Compound; Space group; System; Functional; Result
Cd2PbSnBr4I4; P-1, No. 2; (100) biaxial strain, ε∥ = +2.25%, ε⊥ = 0; LDA; mh* (harmonic average over directions) 1.301 m_e
Al2Ga3InAs2Sb4; P1, No. 1; -1% uniaxial strain parallel to [010]; HSE12; computed direct band gap 1.284 eV
magnesium tin selenide (Mg2SnSe4); I-42m, No. 121; -; SG4; "mh* (harmonic average over directions) 0.531 m_e; VRH shear modulus G 10.25 GPa; polycrystalline Young's modulus (Hill) 26.87 GPa; elastic stiffness c11 32.06 GPa; elastic stiffness c12 14.27 GPa"
intermetallic Ti3Co4Ag; P3m1, No. 156; -; rMS-RPBEl; "near-Fermi-level density of states (DOS, window half-width ≈ 0.2 eV) 0.853 states/eV per atom; spin polarization near EF -27.69 %; maximum spin magnetic moment on a single atom 1.886 Bohr magnetons"